Simulation summary

* gas-phase reaction Zr(iBu)Cl3 → ZrCl3 + iBu: PBE0-D3(BJ) Zr-C distance to the leaving ligand in the reactant 2.160 Å, total Wiberg-Mayer bond order to the leaving ligand 0.90, relaxed force constant of the bond that breaks 216 N/m, Bader charge on the leaving ligand in the reactant -0.40 e, electronic dissociation energy to unrelaxed fragments 334 kJ/mol
* gas-phase reaction Zr(CH2SiMe3)(NMe2)3 → Zr(NMe2)3 + CH2SiMe3: PBE0-D3(BJ) Zr-C distance to the leaving ligand in the reactant 2.268 Å, total Wiberg-Mayer bond order to the leaving ligand 0.74, relaxed force constant of the bond that breaks 156 N/m, Bader charge on the leaving ligand in the reactant -0.62 e, electronic dissociation energy to unrelaxed fragments 377 kJ/mol
* gas-phase reaction Zr(nPr)4 → Zr(nPr)3 + nPr: PBE0-D3(BJ) Zr-C distance to the leaving ligand in the reactant 2.227 Å, total Wiberg-Mayer bond order to the leaving ligand 0.86, relaxed force constant of the bond that breaks 169 N/m, Bader charge on the leaving ligand in the reactant -0.55 e, electronic dissociation energy to unrelaxed fragments 343 kJ/mol
* gas-phase reaction Zr(iBu)(NMe2)3 → Zr(NMe2)3 + iBu: PBE0-D3(BJ) Zr-C distance to the leaving ligand in the reactant 2.270 Å, total Wiberg-Mayer bond order to the leaving ligand 0.77, relaxed force constant of the bond that breaks 158 N/m, Bader charge on the leaving ligand in the reactant -0.59 e, electronic dissociation energy to unrelaxed fragments 341 kJ/mol
* gas-phase reaction Zr(tBu)(OMe)3 → Zr(OMe)3 + tBu: PBE0-D3(BJ) Zr-C distance to the leaving ligand in the reactant 2.249 Å, total Wiberg-Mayer bond order to the leaving ligand 0.76, relaxed force constant of the bond that breaks 169 N/m, Bader charge on the leaving ligand in the reactant -0.52 e, electronic dissociation energy to unrelaxed fragments 288 kJ/mol
* the gas-phase reaction Zr(iPr)Cl3 → ZrCl3 + iPr: PBE0-D3(BJ) Zr-C distance to the leaving ligand in the reactant 2.175 Å, total Wiberg-Mayer bond order to the leaving ligand 0.89, relaxed force constant of the bond that breaks 195 N/m, Bader charge on the leaving ligand in the reactant -0.40 e, electronic dissociation energy to unrelaxed fragments 303 kJ/mol
* gas-phase reaction ZrMe4 → ZrMe3 + Me: PBE0-D3(BJ) Zr-C distance to the leaving ligand in the reactant 2.215 Å, total Wiberg-Mayer bond order to the leaving ligand 0.90, relaxed force constant of the bond that breaks 182 N/m, Bader charge on the leaving ligand in the reactant -0.56 e, electronic dissociation energy to unrelaxed fragments 357 kJ/mol
* gas-phase reaction ZrCp2Et2 → ZrCp2Et + Et: PBE0-D3(BJ) Zr-C distance to the leaving ligand in the reactant 2.277 Å, total Wiberg-Mayer bond order to the leaving ligand 0.80, relaxed force constant of the bond that breaks 146 N/m, Bader charge on the leaving ligand in the reactant -0.53 e, electronic dissociation energy to unrelaxed fragments 301 kJ/mol